Calculated properties

- Zn4Ga4Sn (C2/m): DFT (r2SCAN) unscreened Drude ħω_p 8.43 eV, lowest unscreened intraband plasma energy over electric-field directions 7.16 eV, first (lowest) plasmon energy 13.40 eV, Q_LSP (−ε′/ε″) at 633 nm 1.3, solar-weighted absorptance of an optically thick sample 15 %, visible light transmittance of a 10 nm film 11 %
- TiNiRhPd (Pmmm): DFT (r2SCAN) unscreened Drude ħω_p 4.00 eV, lowest unscreened intraband plasma energy over electric-field directions 3.60 eV, first (lowest) plasmon energy 9.41 eV, solar-weighted absorptance of an optically thick sample 37 %, visible light transmittance of a 10 nm film 7 %, spectral extent of optical hyperbolicity 0.00 eV
- Fe7Zn (I4/mmm): DFT (r2SCAN) unscreened Drude ħω_p 5.01 eV, lowest unscreened intraband plasma energy over electric-field directions 4.88 eV, first (lowest) plasmon energy 15.82 eV, Q_LSP (−ε′/ε″) at 633 nm 0.18, solar-weighted absorptance of an optically thick sample 37 %, visible light transmittance of a 10 nm film 27 %
- RuIr6Zn (P4/mmm): DFT (r2SCAN) unscreened Drude ħω_p 5.67 eV, lowest unscreened intraband plasma energy over electric-field directions 4.46 eV, Q_LSP (−ε′/ε″) at 633 nm 0.57, solar-weighted absorptance of an optically thick sample 25 %, visible light transmittance of a 10 nm film 8 %, spectral extent of optical hyperbolicity 0.00 eV
- ScVFe4 (F-43m): DFT (r2SCAN) unscreened Drude ħω_p 3.84 eV, first (lowest) plasmon energy 9.28 eV, Q_LSP (−ε′/ε″) at 633 nm 0.40, solar-weighted absorptance of an optically thick sample 38 %, visible light transmittance of a 10 nm film 20 %, ⟨ε2^inter⟩ (800–2500 nm) 42
- Co2RuIr2 (P-3m1): DFT (r2SCAN) unscreened Drude ħω_p 6.24 eV, lowest unscreened intraband plasma energy over electric-field directions 3.25 eV, Q_LSP (−ε′/ε″) at 633 nm 0.53, solar-weighted absorptance of an optically thick sample 24 %, visible light transmittance of a 10 nm film 9 %, spectral extent of optical hyperbolicity 0.00 eV
- Sc2PtAuGe2 (P3m1): DFT (r2SCAN) unscreened Drude ħω_p 3.77 eV, lowest unscreened intraband plasma energy over electric-field directions 3.38 eV, first (lowest) plasmon energy 15.30 eV, solar-weighted absorptance of an optically thick sample 52 %, visible light transmittance of a 10 nm film 21 %, spectral extent of optical hyperbolicity 0.00 eV
- Hf2Ga3Al3 (Pmmm): DFT (r2SCAN) unscreened Drude ħω_p 6.80 eV, lowest unscreened intraband plasma energy over electric-field directions 6.53 eV, first (lowest) plasmon energy 16.18 eV, Q_LSP (−ε′/ε″) at 633 nm 0.35, solar-weighted absorptance of an optically thick sample 32 %, visible light transmittance of a 10 nm film 29 %